{"formula": "amorphous HfO2 with 6.7 OH per nm²", "case": "reaction O-H* + Ru(tmm)(CO)3 → O-Ru(CO)3(tmm·H)* (Ru(tmm)(CO)3 = tricarbonyl(trimethylenemethane)ruthenium) at a full inhibitor layer of trimethoxy(propyl)silane (bound by Si(nPr)(OMe)3 + H* → SiC5H13O2* + CH4O; 2.5 per nm²), less one molecule per cell,, 1.19 nm² cell", "xc": "r2SCAN+rVV10", "remark": "not checked against measurements; one patch of a glass that a learned potential made; other bonds change too", "reaction energy to the adsorbed products, relative to the separated reactants [eV]": -0.90}
{"formula": "bilayer of α-In2Se3-type Ga2S3 (fourfold side down) midway between AbBcA BaAcB and AbBcA CbBaC stacking", "case": "anion positions in capital letters, lowest atomic plane first", "xc": "HSE06-D3(BJ) on r2SCAN+rVV10 geometries", "remark": "not checked against measurements; sensitive to the layer spacing, which this method didn't relax", "energy relative to AbBcA BaAcB stacking [meV per unit cell]": 21.11}
{"formula": "non-crystalline InGaZnO4", "case": "O atom (of a hydroxyl; neighbours In at 2.23 Å (which has 5 O), In at 2.28 Å (6 O), In at 2.52 Å (6 O); H at 0.974 Å; 0.97 Å from the defect) at interstitial H (charge +1; as a hydroxyl; nearest metals In at 2.4 Å, In at 2.6 Å, Ga at 2.9 Å, In at 3.0 Å and Ga at 3.1 Å)", "xc": "HSE06 on r2SCAN geometries", "remark": "such values missed their lab check; a learned potential made the glass", "¹⁷O quadrupolar coupling constant C_Q [MHz]": -6.02, "electric-field-gradient (EFG) asymmetry η": 0.85}
{"formula": "amorphous indium-zinc oxide (1:5 In:Zn)", "case": "O atom (bonded to 4 Zn; 3.09 Å from the defect) at an O vacancy (charge 0; the missing O was bonded to 4 Zn; nearest metals Zn at 1.7 Å, Zn at 1.9 Å, Zn at 2.1 Å, Zn at 2.8 Å and Zn at 2.9 Å)", "xc": "r2SCAN", "remark": "such values missed their lab check; a learned potential made the glass; it may ionize in a larger cell", "¹⁷O quadrupolar coupling constant C_Q [MHz]": 3.32, "electric-field-gradient (EFG) asymmetry η": 0.21}
{"formula": "hexagonal MoP", "sg": "P-6m2", "case": "free-standing (0001) nanofilm (thickness 0.8 nm), 5-atomic-layer slab, Mo termination on both surfaces, ordered F overlayer adsorbed on the upper one at a coverage of 5.5 atoms/nm²", "xc": "r2SCAN", "remark": "this method missed its lab check on elements' work functions", "work function Φ averaged over both faces [eV]": 4.40}
{"formula": "CHCHCHCCH* → CHCCH* + C2H2* on Si-terminated TaSi2(10-12)", "xc": "RPBE//rev-vdW-DF2", "activation barrier relative to the adsorbed reactant [eV]": 1.12}
{"formula": "bare Mo(110) versus methylated amorphous SiO2 (a model of SiOCH), with 2.8 Si-CH3 and 1.4 OH per nm²", "case": "initial uptake of bis(ethylcyclopentadienyl)ruthenium after the inhibitor acetic acid (100 Pa; a layer with a one-molecule gap in each cell wherever it stays, which leaves SiOCH with none), P_prec = 10 Pa", "xc": "transition-state theory on rev-vdW-DF2//r2SCAN+rVV10 (no better than guessing on published processes)", "remark": "this method missed its lab check on sticking probabilities; first steps on ideal surfaces, not a film's selectivity; one patch of a glass that a learned potential made; the limits are for a further step that takes 1 s or no time; the slab may have a lower form; this approach missed its lab check on selectivity; uptake on SiOCH may be too high", "lower bound on log10(r_uptake on Mo(110) / r_uptake on SiOCH) at 150 °C": 16.2, "upper limit of the log10 uptake-rate ratio Mo(110)/SiOCH at 150 °C": 19.2}
{"formula": "the reaction H2* → 2 H* on Si/Ti-terminated Ti5Si3(0001)", "xc": "RPBE//rev-vdW-DF2", "remark": "the program warned about an electronic state; its magnetic state may differ from rev-vdW-DF2's; the saddle is mainly another motion than the bond's breaking", "activation barrier relative to the adsorbed reactant [eV]": 0.12}
{"formula": "cubic SrTiO3", "sg": "Pm-3m", "case": "boron interstitial (B_i), under the most favourable growth conditions for the dopant, Δμ_B = -0.58 eV relative to the elemental phase", "xc": "r2SCAN with HSE06 band edges + a hydrogenic model with r2SCAN's band mass", "remark": "a lower state may be missing; not checked against measurements", "energy of formation for net charge +2 with the electron chemical potential at the VBM [eV]": -4.09, "energy of formation for net charge +1 with the electron chemical potential at the VBM [eV]": -0.77, "energy of formation for net charge 0 with the electron chemical potential at the VBM [eV]": 2.56}
{"formula": "the reaction CH2C(O)CHC(C)O* → CH2C(O)CHCO* + C* on Ru(10-11)", "xc": "harmonic transition-state theory on r2SCAN+rVV10//rev-vdW-DF2", "remark": "the same calculation in rev-vdW-DF2 missed its lab check on barriers", "lg(k_fwd/s⁻¹) at 200 °C": -2.3, "lg(k_fwd/s⁻¹) at 300 °C": 0.6, "lg(k_fwd/s⁻¹) at 400 °C": 2.7, "log10(k_rev/s⁻¹) at 300 °C, per site at unit coverages": -8.7}
{"formula": "amorphous indium-gallium oxide (1:2 In:Ga)", "case": "O atom (bonded to 3 Ga; 2.44 Å from the defect) at an O vacancy holding one H (charge +1; as H on metal; the missing O was bonded to 2 In and 2 Ga; nearest metals Ga at 1.8 Å, Ga at 2.2 Å, In at 2.3 Å, In at 2.7 Å and Ga at 3.5 Å)", "xc": "r2SCAN", "remark": "such values missed their lab check; a learned potential made the glass; includes a lasting rearrangement of the glass", "¹⁷O quadrupolar coupling constant C_Q [MHz]": 3.25, "electric-field-gradient (EFG) asymmetry η": 0.11}
{"formula": "aqueous-phase ligand substitution step [MoOF5(OH)]²⁻ + HF ⇄ [MoOF6]²⁻ + H2O", "xc": "PBE0-D3(BJ)/SMD//B3LYP-D4 with no outer waters", "remark": "not checked against measurements, and ωB97M-V/SMD's mean absolute error on binding constants is 8.1 log units", "logarithm of the equilibrium constant (log_10 K) at 25 °C": 6.2}
{"formula": "α-Al2O3", "sg": "R-3c", "case": "nitrogen on the oxygen site (N_O), charge state 0, C2 symmetry", "xc": "PBEsol at r2SCAN's lattice", "average distance between the defect N atom and 2 neighboring Al atoms [angstrom]": 1.884}
{"formula": "B3 AlP", "case": "hydrogen interstitial (H_i)", "xc": "HSE06", "trap level Et − Ev (-1/+1) [eV]": 1.37, "trap depth Ec − Et (-1/+1) [eV]": 0.92}
{"formula": "hexagonal Sc5Sn3", "sg": "P63/mcm", "case": "cell and coordinates from the r²SCAN meta-GGA", "xc": "r2SCAN + Boltzmann transport with a constant mean free path", "remark": "this method missed its lab check; a component's sign depends on the scattering that is assumed", "ordinary Hall effect (OHE) coefficient in a weak a-axis magnetic field at 295 K (negative for electrons) [×10⁻¹⁰ m³/C]": -5.35, "ordinary weak-field Hall coefficient at 295 K with the field along the c axis (negative for electron-like carriers) [×10⁻¹⁰ m³/C]": -4.53, "direction-averaged ordinary low-field Hall coefficient RH at 295 K (negative for electrons) [×10⁻¹⁰ m³/C]": -5.07}
{"formula": "gaseous MoO2Cl(OtBu)", "case": "name: (tert-butoxo)chlorodioxomolybdenum", "xc": "ωB97M-V//ωB97X-D3(BJ)", "weight of Mo-centered 4d orbitals in the relaxed anion's excess-electron orbital [%]": 61, "weight of O-centered 2p orbitals in the relaxed anion's excess-electron orbital [%]": 22, "weight of Cl-centered 3p orbitals in the relaxed anion's excess-electron orbital [%]": 8, "proportion of the additional electron's orbital in the relaxed negative ion not described by the free atoms' occupied shells [%]": 5, "root-mean-square (RMS) radius of the orbital occupied by the extra electron in the geometry-optimized anion [angstrom]": 1.6}
{"formula": "the gas-phase reaction Al(iPr-amd)(C2H5)2 → Al(CH3CH(CH3)NC(CH2)NCH(CH3)CH3)(C2H5) + C2H6", "case": "iPr-amd: N,N'-diisopropylacetamidinate", "xc": "CCSD(T)//PBE0-D3(BJ)", "remark": "the same calculation in ωB97M-V missed its lab check on main-group barriers", "Eyring activation enthalpy at 298 K (single step) [kJ/mol]": 254.6}
{"formula": "bare W(110)", "case": "ordered monolayer of the sulfonic acid C4H10O3S (R-SO3H → RSO3* + ½ H2, R = butyl)", "xc": "BEEF-vdW on rev-vdW-DF2 geometries", "remark": "this kind of calculation missed its lab check", "packing density with the lowest energy per molecule among 3.54, 4.04 and 4.72 [molecules/nm²]": 4.04}
{"formula": "gaseous VF4", "case": "name: vanadium tetrafluoride", "xc": "ωB97M-V//ωB97X-D3(BJ)", "remark": "not checked against measurements; unsure, as CCSD(T) disagrees; a structure keeps a stray imaginary mode", "vertical IE [eV]": 11.20}
{"formula": "polar o-HfO2 co-doped on the cation sublattice with In (6.25%) and Ta (6.25%)", "case": "fully relaxed Hf28In2Ta2O64 supercell, one special quasi-random structure", "xc": "HSE06", "remark": "not checked against measurements", "average high-frequency dielectric constant ε∞": 4.46}
{"formula": "a-SiO2 with a surface OH coverage of 4.1 per nm²", "case": "reaction O-[C4H12NSi]* + CoCp2 → O-Co(C5H5)* + [C4H12NSi]C5H5 (CoCp2 = bis(cyclopentadienyl)cobalt) at a full inhibitor layer of bis(dimethylamino)dimethylsilane (bound by SiMe2(NMe2)2 + H* → SiC4H12N* + C2H7N; 2.1 per nm²), less one molecule per cell,, supercell area 1.45 nm², p_gas = 10 Pa", "xc": "transition-state theory on rev-vdW-DF2//r2SCAN+rVV10", "remark": "not checked against measurements; from a constrained structure, not a true saddle; one patch of a glass that a learned potential made; the final products' energy is unknown; the reference layer relaxed to a lower form; the slab has a lower form; with estimated vibrations", "log10 of the net rate per site in s⁻¹ at 150 °C, for this reaction in the absence of competing ones": -33.3, "log10 of the net rate per site in s⁻¹ at 250 °C, for this reaction in the absence of competing ones": -27.1, "log10 of the net rate per site in s⁻¹ at 350 °C, for this reaction in the absence of competing ones": -22.9}
{"formula": "transition state in the aqueous cleavage of the Si-O bond of Si(SiH3)3-OH (a cluster model of silicon) by H3PO4", "case": "3 further explicit waters, etchant at 1 mol/L, direct path with no adduct; at this point: Si-O forms, Si-O breaks and H transfer", "xc": "ωB97M-V/SMD//B3LYP-D4", "Si(central)–O(leaving) Wiberg index": 0.50, "IAO charge on the central Si atom [e]": 0.44, "net atomic charge of the leaving O from IAO population analysis [e]": -0.79, "Wiberg bond index (WBI) for the incipient Si–O bond": 0.21}
{"formula": "methyl-terminated OSG (SiCOH) with Me/Si = 1.0 (Si22C22O33H66 cell)", "case": "one CO2 molecule, most favorable site in one cell, center to nearest glass atom 2.34 Å before insertion, shortest contact after insertion 2.45 Å for O–H", "xc": "r2SCAN+rVV10", "remark": "not checked against measurements; the glass is a bond-switching model", "solution energy E_sol (gas-phase reference, negative = bound) [eV]": -0.39, "zero-point energy correction to the solution energy [eV]": 0.03}
{"formula": "isolated He⁰–Al⁰ atom pair", "case": "energies in the center-of-mass system, collision at zero impact parameter, lowest state found", "xc": "scalar-relativistic MP2", "remark": "not checked against measurements", "minimum interatomic separation R_min in a collision at 1000 eV [angstrom]": 0.1589, "minimum interatomic separation R_min in a collision at 3000 eV [angstrom]": 0.0784}
{"formula": "crystalline InGaZnO4 (R3m) at a substitutional Ta doping level of 3.1×10²¹/cm³ (In-site fraction 25%)", "case": "layered Ga/Zn ordering, periodically repeated neutral impurities, r2SCAN lattice of the pure host crystal, spin-orbit coupling not included", "xc": "TASK on r2SCAN geometries", "remark": "the same calculation in HSE06 missed its lab check; dopant states pin the Fermi level, so the carrier count is an estimate", "increase in the optical gap ΔEg,opt (undoped host, rigid bands, equal electron density) [eV]": 1.702, "Drude effective mass of the dopant-free host with as many conduction electrons, modelled with rigid bands [mₑ]": 0.620, "unscreened plasma energy Ep for an equal density of conduction electrons in the frozen band structure of the undoped crystal [eV]": 2.32}
{"formula": "bare β-Si3N4(0001)", "case": "C atom (bonded to 2 O and C, and to N of the surface) of intact adsorbed acetic acid, coverage 0.67 per nm²", "xc": "r2SCAN ΔSCF on r2SCAN+rVV10 geometries", "remark": "not checked against measurements; the surface is metastable, as it has a lower form; at best metastable, as a reacted form is lower", "C 1s core-level shift with respect to C bound to 2 O and another C in gaseous AcOH [eV]": -0.66, "initial-state C 1s CLS vs. C with 2 O and one C as nearest neighbors in AcOH vapor [eV]": 1.48, "final-state contribution to the C 1s core-level shift relative to C bonded to 2 O and C in gas-phase AcOH [eV]": -2.14}
{"formula": "short-circuited Pt(001)/PbTiO3(001)/Pt(001) capacitor with a tetragonal P4mm film", "case": "17 cation planes thick, ending in PbO, fcc Pt strained to fit the film, abrupt single-domain model, with La in place of all the outermost cations at its top interface, polarized toward the top interface", "xc": "PBEsol on r2SCAN+rVV10 geometries", "remark": "not checked against measurements; carriers spilled into the film in r2SCAN+rVV10, so barriers and fields reflect a pinned band edge, not the interface", "electron barrier shift ΔΦe at the upper interface (nonstoichiometric minus stoichiometric) [eV]": -1.13}
{"formula": "Cu2O(100) with 5.6 bridging OH per nm² (a model of copper's native oxide)", "case": "reaction RuO4 → RuO3* + O*, 1.43 nm² cell", "xc": "rev-vdW-DF2//r2SCAN+rVV10", "remark": "r2SCAN+rVV10 missed its lab check on barriers; a lower path may exist; a spin crossing wasn't calculated; a structure isn't fully relaxed; an electron probably moves on adsorption; its electronic state is in doubt", "activation energy Ea referenced to the adsorbed state [eV]": 1.12}
{"formula": "vapor-phase conversion of RuCl2(CO)2 into RuH(NH2)Cl2(CO)2 via NH3 oxidative addition", "xc": "PBE0-D3(BJ)//ωB97X-D3(BJ)", "remark": "the same calculation in ωB97M-V missed its lab check on activation energies", "enthalpy of activation at 298 K (singlet pathway, from separated reactants) [kJ/mol]": 81.3}
{"formula": "a-InGaZnO (In:Ga:Zn = 3:2:1)", "case": "In atom (bonded to 6 O at 2.11 to 2.34 Å), non-defective cell, melt-quench realization 1", "xc": "HSE06 on r2SCAN geometries", "remark": "such values missed their lab check, which had only other elements; a learned potential made the glass", "nuclear quadrupole interaction constant C_Q(¹¹⁵In) [MHz]": -77}
{"formula": "the gas-phase reaction InI → In + I", "xc": "CCSD(T)//PBE0-D3(BJ)", "remark": "not checked against measurements; spin-orbit coupling is treated only roughly", "BDE at 298 K [kJ/mol]": 306.3}
{"formula": "wurtzite-structure AlN alloyed with B at 16.7% cation-site occupancy, B atoms filling entire columns along c", "case": "Al40B8N48 supercell, cell shape and volume relaxed to zero stress", "xc": "r2SCAN", "clamped static relative permittivity perpendicular to the c axis": 8.47, "c-axis static dielectric constant, strain-clamped": 9.75}